* Tm on top of Ga2AsSb(001): r2SCAN with HSE06 band edges (remark: this method failed a lab check: a barrier's change between two contacts on one III–V crystal; this method failed a lab check: a barrier's change between two nitrides or other such compounds on Si or Ge; 4f levels left out) electron barrier -0.173 eV, hole barrier 0.584 eV
* hexagonal V2AlC(0001)/orthorhombic BiVO4(001) stack: r2SCAN+rVV10 with HSE06 band edges (remark: this method failed a lab check: a barrier's change between two metals on one substrate) electron barrier 0.846 eV, hole barrier 2.70 eV
* hexagonal Re(0001)/cubic BeSe(111)B stack, coincidence cell 2: r2SCAN+rVV10 with HSE06 band edges (remark: this method failed a lab check: a barrier's change between two metals on one substrate) electron barrier 0.896 eV, hole barrier 2.44 eV
* cubic LaRh2(100)/tetragonal Sr2TiO4(001) stack: r2SCAN+rVV10 with HSE06 band edges (remark: this method failed a lab check: a barrier's change between two metals on one substrate) electron barrier 0.276 eV, hole barrier 3.26 eV
* YAs on top of InAs(001): r2SCAN with HSE06 band edges (remark: this method failed a lab check: a barrier's change between two contacts on one III–V crystal; this method failed a lab check: a barrier's change between two nitrides or other such compounds on Si or Ge) electron barrier -0.0836 eV, hole barrier 0.333 eV
* P4/mmm MnIr(112) on Pa-3 MgSe2(110): r2SCAN+rVV10 with HSE06 band edges (remark: this method failed a lab check: a barrier's change between two metals on one substrate) electron barrier 1.60 eV, hole barrier 1.07 eV
* monolayer TiS3 on CoSi2(111): r2SCAN+rVV10 with HSE06 band edges (remark: this method failed a lab check: a barrier's change between two contacts, against spectra) electron barrier 0.281 eV, hole barrier 0.835 eV
* NiGe on top of ZnTe(110): r2SCAN with HSE06 band edges (remark: this method failed a lab check: a barrier's change between two contacts on one III–V crystal; this method failed a lab check: a barrier's change between two nitrides or other such compounds on Si or Ge) electron barrier 0.990 eV, hole barrier 0.969 eV
* cubic PrMg(110)/cubic AlP(110) stack: r2SCAN+rVV10 with HSE06 band edges (remark: this method failed a lab check: a barrier's change between two metals on one substrate; 4f levels left out) electron barrier 0.551 eV, hole barrier 1.71 eV
* Ru2Si on top of Si(001), with As segregated at the interface: r2SCAN with HSE06 band edges (remark: this method failed a lab check: a barrier's change on adding atoms) electron barrier 0.420 eV, hole barrier 0.699 eV
* Er on top of ZnS(110): r2SCAN with HSE06 band edges (remark: this method failed a lab check: a barrier's change between two contacts on one III–V crystal; this method failed a lab check: a barrier's change between two nitrides or other such compounds on Si or Ge; 4f levels left out) electron barrier 0.614 eV, hole barrier 2.74 eV
* Au(111) on ZrSiO4(101) (zircon structure): r2SCAN+rVV10 with HSE06 band edges electron barrier 3.74 eV
* orthorhombic NiSb2(010)/triclinic Nb2Se9(010) stack: r2SCAN+rVV10 with HSE06 band edges (remark: this method failed a lab check: a barrier's change between two metals on one substrate) electron barrier 0.869 eV, hole barrier 0.619 eV
* Fm-3m ScSe(100) on P-31m CaSb2O6(10-12): r2SCAN+rVV10 with HSE06 band edges (remark: this method failed a lab check: a barrier's change between two metals on one substrate) electron barrier 0.191 eV, hole barrier 4.61 eV
* TiN on AlSb(001): r2SCAN with HSE06 band edges (remark: this method failed a lab check: a barrier's change between two contacts on one III–V crystal; this method failed a lab check: a barrier's change between two nitrides or other such compounds on Si or Ge) electron barrier 0.642 eV, hole barrier 0.929 eV
* Re(0001)/corundum-structured Al2O3(0001): r2SCAN+rVV10 with HSE06 band edges electron barrier 5.37 eV
* cubic HoTl(110)/orthorhombic La2TiO5(010) stack: r2SCAN+rVV10 with HSE06 band edges (remark: this method failed a lab check: a barrier's change between two metals on one substrate; 4f levels left out) electron barrier 0.742 eV, hole barrier 4.35 eV
* cubic Cu(100)/orthorhombic CoAsS(010) stack: r2SCAN+rVV10 with HSE06 band edges (remark: this method failed a lab check: a barrier's change between two metals on one substrate) electron barrier 0.750 eV, hole barrier 1.03 eV
* R-3m Sb(0001) on P63/mmc Al5C3N(0001): r2SCAN+rVV10 with HSE06 band edges (remark: this method failed a lab check: a barrier's change between two metals on one substrate) electron barrier 1.51 eV, hole barrier 0.789 eV
* hexagonal NiSb(10-10)/hexagonal BN(0001) stack: r2SCAN+rVV10 with HSE06 band edges (remark: this method failed a lab check: a barrier's change between two metals on one substrate) electron barrier 3.25 eV, hole barrier 2.27 eV
* cubic V(100)/tetragonal Sr2TiO4(001) stack: r2SCAN+rVV10 with HSE06 band edges (remark: this method failed a lab check: a barrier's change between two metals on one substrate) electron barrier -0.0581 eV, hole barrier 3.59 eV
* cubic MgPd(110)/rhombohedral BiAlO3(11-20) stack: r2SCAN+rVV10 with HSE06 band edges (remark: this method failed a lab check: a barrier's change between two metals on one substrate) electron barrier 0.688 eV, hole barrier 2.99 eV
* Mo2C on top of CdS(000-1): r2SCAN with HSE06 band edges (remark: this method failed a lab check: a barrier's change between two contacts on one III–V crystal; this method failed a lab check: a barrier's change between two nitrides or other such compounds on Si or Ge) electron barrier 0.400 eV, hole barrier 1.76 eV
* orthorhombic Y3Ge5(011)/cubic ZnAl2O4(100) stack: r2SCAN+rVV10 with HSE06 band edges (remark: this method failed a lab check: a barrier's change between two metals on one substrate) electron barrier 2.36 eV, hole barrier 3.68 eV
* Pnma Ni2Si(001) on R-3m B6O(01-12): r2SCAN+rVV10 with HSE06 band edges (remark: this method failed a lab check: a barrier's change between two metals on one substrate) electron barrier 1.18 eV, hole barrier 1.62 eV
* tetragonal TiAl3(101)/hexagonal LiNbO2(0001) stack: r2SCAN+rVV10 with HSE06 band edges (remark: this method failed a lab check: a barrier's change between two metals on one substrate) electron barrier 2.18 eV, hole barrier 0.183 eV
* cubic Au(111)/rhombohedral RbErO2(0001) stack: r2SCAN+rVV10 with HSE06 band edges (remark: this method failed a lab check: a barrier's change between two metals on one substrate; 4f levels left out) electron barrier 4.36 eV, hole barrier 0.728 eV
* Fm-3m Co2MnSn(111) on P63/mmc GaSe(0001): r2SCAN+rVV10 with HSE06 band edges (remark: this method failed a lab check: a barrier's change between two metals on one substrate) electron barrier 0.427 eV, hole barrier 1.37 eV
* cubic Pb(110)/rhombohedral KYS2(10-14) stack: r2SCAN+rVV10 with HSE06 band edges (remark: this method failed a lab check: a barrier's change between two metals on one substrate) electron barrier 1.08 eV, hole barrier 2.17 eV
* V on CdTe(110): r2SCAN with HSE06 band edges (remark: this method failed a lab check: a barrier's change between two contacts on one III–V crystal; this method failed a lab check: a barrier's change between two nitrides or other such compounds on Si or Ge) electron barrier -0.152 eV, hole barrier 1.39 eV [lab value: V on CdTe: Schottky barrier for holes = 1.07 eV]
* cubic Ag(100)/trigonal La2O2S(0001) stack: r2SCAN+rVV10 with HSE06 band edges (remark: this method failed a lab check: a barrier's change between two metals on one substrate) electron barrier 1.81 eV, hole barrier 2.27 eV
* Im-3m Nb(100) on I41/a SrWO4(001): r2SCAN+rVV10 with HSE06 band edges (remark: this method failed a lab check: a barrier's change between two metals on one substrate) electron barrier 0.861 eV, hole barrier 5.09 eV